* C13H20BrNO4 (#2): r2SCAN+rVV10 n(C 2p) per atom summed over filled states 2.8, DOS-weighted average of E − E_VBM over occupied C 2p states -4.56 eV, n(H 1s) per atom summed over filled states 0.7, DOS-weighted average of E − E_VBM over occupied H 1s states -5.12 eV, n(O 2p) per atom summed over filled states 4.6, DOS-weighted average of E − E_VBM over occupied O 2p states -3.18 eV
* CrNaF4 (#14): HSE06 calculated minimum direct band gap 5.38 eV
* TiSbS2 (#15): r²SCAN n(Ti 3d) per atom summed over filled states 2.8, mean energy of the filled titanium 3d states measured from the Fermi level -3.22 eV, n(Sb 5s) per atom summed over filled states 1.9, mean energy of the filled antimony 5s states measured from the Fermi level -9.05 eV, n(Sb 5p) per atom summed over filled states 2.8, mean energy of the filled antimony 5p states measured from the Fermi level -3.40 eV
* RuPuSi (#62): r²SCAN mean Bader atomic volume of plutonium 19.3 Å³, mean Bader atomic volume of ruthenium 18.9 Å³, mean Bader atomic volume of silicon 15.1 Å³
* UCo2Ge2 (C2/m): r²SCAN n(Ge 4s) per atom summed over filled states 1.3, mean energy of the filled germanium 4s states measured from the Fermi level -9.24 eV, n(Ge 4p) per atom summed over filled states 2.8, mean energy of the filled germanium 4p states measured from the Fermi level -3.55 eV
* Sr4Ca4Mn7FeO24 (Cm): r2SCAN+U net spin moment 0.18 Bohr magnetons per atom
* Au5CaGe2 (#71): r²SCAN calculated band gap 0.00 eV
* Mo2WV (#225): r²SCAN bulk modulus B 268 GPa
* ZnPdSr3 (#11): r²SCAN imaginary part of the interband dielectric function at 0.5 eV 53, imaginary part of the interband dielectric function at 0.75 eV 29, imaginary part of the interband dielectric function at 1 eV 20, imaginary part of the interband dielectric function at 1.25 eV 15, imaginary part of the interband dielectric function at 1.5 eV 12, imaginary part of the interband dielectric function at 2 eV 9.5
* C2H4N12 (#14): r2SCAN+rVV10 linear pressure coefficient of Eg -111 meV/GPa, calculated V(dE_g/dV) 1.61 eV, hydrostatic bulk modulus 14.5 GPa
* Ga4AgBa2Si3 (#115): r²SCAN spectral width of the indefinite-permittivity range 0.00 eV, ⟨ε2^inter⟩ (800–2500 nm) 32
* V3RbCs2F12 (#2): r2SCAN+U linear pressure coefficient of Eg -33.7 meV/GPa, calculated V(dE_g/dV) 1.04 eV, calculated volume deformation potential of the minimum direct band gap 1.02 eV, d(log moment)/d(log volume) 0.01, hydrostatic bulk modulus 30.8 GPa